According to HISS, the (11-20) facet of Li3CuCl4 (R3m) (film 3.8 angstroms in thickness) has a calculated E_gap of 5.7 eV.
According to DFT (LDA), a neutral Te-on-Se antisite defect in Cd6SSe2Te3 (Pmm2) (24-atom host supercell) has a calculated width of the largest electronic gap close to E_F of 0.257 eV and a calculated gap between the highest occupied and lowest unoccupied levels of 0.257 eV.
At the DFT (r2SCAN) level, the (100) surface of Pb2SeTe (P4/nmm) (8.9 Å film) shows a surface energy σ of 0.2 J m⁻².
According to r2SCAN+SOC, Ti2MoAl (P4/mmm) has a mean density of states in a window of roughly ±0.4 eV centred on E_F of 0.663 states/eV per atom.